Compound, Symmetry, Case, Functional, Result, measured
Mg2Cd2CoCu3, P4mm, 1 + 1 superlattice, PBEsol, ρ_calc 7.291 g/cm³; average nearest-neighbor distance ⟨dNN⟩ 2.666 Å; lattice parameter a 4.435 Å; c-axis lattice parameter 6.056 Å; Mg–neighbour distance averaged over the 14 closest atoms 2.852 Å; Cd–neighbour distance averaged over the 14 closest atoms 2.874 Å, -
monoclinic Ag2SSeTl2, #11, 2 + 2 superlattice, HSE06, ρ_calc 7.970 g/cm³; average nearest-neighbor distance ⟨dNN⟩ 2.864 Å; lattice parameter a 8.365 Å; b-axis lattice constant 4.279 Å; c-axis lattice parameter 8.564 Å; lattice angle β of the conventional cell 90.92 degrees, -
tetragonal MgSb4Sn2Zn, #82, 3 + 3 superlattice, HSE06, ρ_calc 5.096 g/cm³; average nearest-neighbor distance ⟨dNN⟩ 2.752 Å; lattice parameter a 6.438 Å; c-axis lattice parameter 38.40 Å; Zn–neighbour distance averaged over the 4 closest atoms 2.688 Å; Mg–neighbour distance averaged over the 4 closest atoms 2.798 Å, -
orthorhombic Cu2GeLa2SiZn4, #25, 1 + 1 superlattice, r2SCAN, ρ_calc 6.912 g/cm³; average nearest-neighbor distance ⟨dNN⟩ 2.629 Å; lattice parameter a 4.204 Å; b-axis lattice constant 4.231 Å; c-axis lattice parameter 10.36 Å; Si–neighbour distance averaged over the 5 closest atoms 2.468 Å, -
orthorhombic IrRhSi2, #31, 2 + 2 superlattice, r2SCAN, ρ_calc 10.49 g/cm³; average nearest-neighbor distance ⟨dNN⟩ 2.409 Å; lattice parameter a 3.148 Å; b-axis lattice constant 11.11 Å; c-axis lattice parameter 6.357 Å; Ir–neighbour distance averaged over the 6 closest atoms 2.471 Å, -
Ti2AlInN, P2/m, 1 + 1 superlattice, r2SCAN, ρ_calc 5.417 g/cm³; average nearest-neighbor distance ⟨dNN⟩ 2.345 Å; lattice parameter a 5.262 Å; b-axis lattice constant 3.054 Å; c-axis lattice parameter 9.766 Å; lattice angle β of the conventional cell 100.7 degrees, -
VRu2Zn, Fm-3m, -, r2SCAN, ρ_calc 9.939 g/cm³; average nearest-neighbor distance ⟨dNN⟩ 2.585 Å; lattice parameter a 5.970 Å; Zn–neighbour distance averaged over the 8 closest atoms 2.585 Å, -
hexagonal GeIr2Sn, #187, 1 + 1 superlattice, r2SCAN, ρ_calc 13.36 g/cm³; average nearest-neighbor distance ⟨dNN⟩ 2.600 Å; lattice parameter a 3.833 Å; c-axis lattice parameter 5.623 Å; Sn–neighbour distance averaged over the 6 closest atoms 2.667 Å; Ge–neighbour distance averaged over the 6 closest atoms 2.578 Å, -
tetragonal HfO2TiY6, #123, 1 + 1 superlattice, PBEsol, ρ_calc 6.197 g/cm³; average nearest-neighbor distance ⟨dNN⟩ 2.561 Å; lattice parameter a 6.705 Å; c-axis lattice parameter 4.719 Å; Hf–neighbour distance averaged over the 12 closest atoms 3.351 Å; Ti–neighbour distance averaged over the 12 closest atoms 3.344 Å, -
rhombohedral Cd2NSc, #166, -, r2SCAN, ρ_calc 6.356 g/cm³; average nearest-neighbor distance ⟨dNN⟩ 2.531 Å; lattice parameter a 3.471 Å; c-axis lattice parameter 21.31 Å; Cd–neighbour distance averaged over the 3 closest atoms 2.351 Å, -
orthorhombic InNb2PdV2, #65, 1 + 1 superlattice, r2SCAN, ρ_calc 8.586 g/cm³; average nearest-neighbor distance ⟨dNN⟩ 2.697 Å; lattice parameter a 3.418 Å; b-axis lattice constant 13.80 Å; c-axis lattice parameter 4.173 Å; Nb–neighbour distance averaged over the 14 closest atoms 2.950 Å, -
hexagonal NOTi2, #189, 1 + 1 superlattice, r2SCAN, ρ_calc 5.004 g/cm³; average nearest-neighbor distance ⟨dNN⟩ 2.005 Å; lattice parameter a 5.046 Å; c-axis lattice parameter 5.677 Å; O–neighbour distance averaged over the 5 closest atoms 2.118 Å; N–neighbour distance averaged over the 5 closest atoms 2.043 Å, -
rhombohedral S2Ta, #166, -, r2SCAN+D3(BJ), ρ_calc 6.869 g/cm³; average nearest-neighbor distance ⟨dNN⟩ 2.465 Å; lattice parameter a 3.363 Å; c-axis lattice parameter 18.14 Å; S–neighbour distance averaged over the 3 closest atoms 2.465 Å, S2Ta (phase not stated): density = 6.86 g/cm³
WNi2, Cmcm, -, r2SCAN, ρ_calc 13.72 g/cm³; average nearest-neighbor distance ⟨dNN⟩ 2.523 Å; lattice parameter a 2.600 Å; b-axis lattice constant 13.45 Å; c-axis lattice parameter 4.172 Å; Ni–neighbour distance averaged over the 12 closest atoms 2.581 Å, -
orthorhombic AlGaSe3, #25, 1 + 1 superlattice, HSE06, ρ_calc 4.334 g/cm³; average nearest-neighbor distance ⟨dNN⟩ 2.371 Å; lattice parameter a 3.858 Å; b-axis lattice constant 11.69 Å; c-axis lattice parameter 5.667 Å; Ga–neighbour distance averaged over the 4 closest atoms 2.429 Å, -
monoclinic Ni2Pt2Ti, #13, 2 + 2 superlattice, r2SCAN, ρ_calc 13.53 g/cm³; average nearest-neighbor distance ⟨dNN⟩ 2.590 Å; lattice parameter a 11.04 Å; b-axis lattice constant 5.361 Å; c-axis lattice parameter 4.644 Å; lattice angle β of the conventional cell 97.25 degrees, -